DFT results

Compound & Case & Functional & Remark & Thermochemical threshold at 0 K [eV] \\
\hline
dissociative electron ionisation of an isolated AlHF2 molecule giving neutral AlHF, F⁺ and 2 outgoing electrons & - & CCSD(T)//ωB97X-D3(BJ) & not checked against measurements & 24.15 \\
gas-phase dissociative ionization e⁻ + nBuNH2 → CH3CH2CH2CHNH2⁺ + H + 2 e⁻ & parent molecule: butylamine & ωB97M-V//ωB97X-D3(BJ) & - & 9.30 \\
gas-phase reaction e + RuCl2(OH) → OH⁺ + RuCl2 + 2e & - & r2SCAN-D4//ωB97X-D3(BJ) & not checked against measurements; a ground state's spin is unsure & 15.76 \\
gas-phase dissociative ionization e⁻ + ScCl2(OEt) → ScCl2 + OEt⁺ (rearranged) + 2 e⁻ & - & PBE0-D3(BJ)//ωB97X-D3(BJ) & not checked against measurements & 11.37 \\
the gas-phase dissociative electron attachment e⁻ + 1-C4F8 → CF3CFCFCF2⁻ + F & parent molecule: octafluoro-1-butene & PBE0-D3(BJ)//ωB97X-D3(BJ) & not checked against measurements & 2.39 \\
gas-phase negative ion formation via e⁻ + BCl3(AsH3) → BCl2(AsH3) + Cl⁻ & - & r2SCAN-D4//ωB97X-D3(BJ) & not checked against measurements & 0.85 \\
gas-phase dissociative ionization e⁻ + Rh(allyl)(CO) → Rh(allyl) + CO⁺ + 2 e⁻ & - & PBE0-D3(BJ)//ωB97X-D3(BJ) & not checked against measurements & 16.10 \\
e + PtBr(CO)2 → CO + PtBr(CO)+ + 2e (dissociative ionization, gas phase) & - & r2SCAN-D4//ωB97X-D3(BJ) & not checked against measurements & 11.03 \\
reaction SiFBrI(g) + e⁻ → SiFI⁺(g) + Br⁻(g) + e⁻ & - & r2SCAN-D4//ωB97X-D3(BJ) & not checked against measurements & 8.36 \\
the gas-phase dissociative electron attachment e⁻ + TiOBr → TiO + Br⁻ & - & B2GP-PLYP-D3(BJ)//ωB97X-D3(BJ) & not checked against measurements & 0.77 \\
gas-phase dissociative ionization e⁻ + WF5(NEtMe) → WF4(NEtMe) + F⁺ + 2 e⁻ & - & B2GP-PLYP-D3(BJ)//ωB97X-D3(BJ) & not checked against measurements & 21.90 \\
the gas-phase dissociative ionization e⁻ + SbHMe → SbMe + H⁺ + 2 e⁻ & - & B2GP-PLYP-D3(BJ)//ωB97X-D3(BJ) & not checked against measurements & 16.11 \\
gas-phase ion-pair formation e⁻ + InMe2(vinyl) → InMe2⁺ + C2H3⁻ + e⁻ & - & B2GP-PLYP-D3(BJ)//ωB97X-D3(BJ) & not checked against measurements & 8.25 \\
gas-phase dissociative ionization e⁻ + BH3(SMe2) → BH2(SMe2) + H⁺ + 2 e⁻ & - & ωB97M-V//ωB97X-D3(BJ) & not checked against measurements & 17.50 \\
formation of the GeH(OH)⁺/OH⁻ ion pair in electron collisions with free GeH(OH)2 molecules & - & ωB97M-V//ωB97X-D3(BJ) & not checked against measurements & 9.99 \\
dissociative electron ionisation of an isolated BiF4 molecule giving neutral BiF3, F⁺ and 2 outgoing electrons & - & r2SCAN-D4//ωB97X-D3(BJ) & not checked against measurements & 18.79 \\
electron-impact cracking of MoOCl4 gas to MoOCl3⁺ + Cl + 2e⁻ & - & B2GP-PLYP-D3(BJ)//ωB97X-D3(BJ) & not checked against measurements & 10.62 \\
the gas-phase dissociative electron attachment e⁻ + CrOCl3 → CrOCl2⁻ + Cl & - & CCSD(T)//ωB97X-D3(BJ) & not checked against measurements; some of this molecule's thresholds have a large triples correction & -0.41 \\
electron-impact cracking of HfOBr gas to HfO⁺ + Br + 2e⁻ & - & B2GP-PLYP-D3(BJ)//ωB97X-D3(BJ) & not checked against measurements & 11.42 \\
gas-phase dissociative ionization e⁻ + SnCl2(SMe2) → SnCl2 + Me2S⁺ + 2 e⁻ & - & B2GP-PLYP-D3(BJ)//ωB97X-D3(BJ) & not checked against measurements & 9.44 \\
gas-phase negative ion formation via e⁻ + AsH2(NH2) → AsH(NH2) + H⁻ & - & CCSD(T)//ωB97X-D3(BJ) & not checked against measurements & 2.18 \\
gas-phase dissociative electron attachment e⁻ + ZnEtI → ZnI + C2H5⁻ & - & r2SCAN-D4//ωB97X-D3(BJ) & not checked against measurements & 3.03 \\
gas-phase ion-pair formation e⁻ + AlMe(SMe) → Al(SMe)⁺ + CH3⁻ + e⁻ & - & B2GP-PLYP-D3(BJ)//ωB97X-D3(BJ) & not checked against measurements & 9.89 \\
gas-phase ion-pair formation e⁻ + MoCl4(PMe3)2 → MoCl4(PMe3)⁻ + PMe3⁺ + e⁻ & - & B2GP-PLYP-D3(BJ)//ωB97X-D3(BJ) & not checked against measurements & 6.62 \\
gas-phase negative ion formation via e⁻ + GeBrI → GeBr⁻ + I & - & B2GP-PLYP-D3(BJ)//ωB97X-D3(BJ) & not checked against measurements & 1.45 \\
the gas-phase dissociative ionization e⁻ + GaH3(C2H4) → GaH3⁺ (as loosely held pieces) + C2H4 + 2 e⁻ & - & B2GP-PLYP-D3(BJ)//ωB97X-D3(BJ) & not checked against measurements & 10.48 \\
the gas-phase dissociative ionization e⁻ + SiMe3(OCH2CF3) → SiMe3 + OCH2CF3⁺ (rearranged) + 2 e⁻ & - & B2GP-PLYP-D3(BJ)//ωB97X-D3(BJ) & not checked against measurements & 12.95 \\
capture of a free electron by vapor-phase Ge(NH2)4 with dissociation to Ge(NH2)3⁻ + NH2 & - & PBE0-D3(BJ)//ωB97X-D3(BJ) & not checked against measurements & 2.23 \\
e + TaO(OH)3 → OH + TaO(OH)2+ + 2e (dissociative ionization, gas phase) & - & PBE0-D3(BJ)//ωB97X-D3(BJ) & not checked against measurements & 13.13 \\
gas-phase negative ion formation via e⁻ + SiCl2Br2 → SiCl2Br + Br⁻ & - & CCSD(T)//ωB97X-D3(BJ) & not checked against measurements & 0.59 \\
the gas-phase dissociative electron attachment e⁻ + WO2I → WO2 + I⁻ & - & ωB97M-V//ωB97X-D3(BJ) & not checked against measurements; spin-contaminated & 0.41 \\
gas-phase reaction e + CoF(NH2) → NH2⁺ + CoF + 2e & - & PBE0-D3(BJ)//ωB97X-D3(BJ) & not checked against measurements; a ground state's spin is unsure & 14.63 \\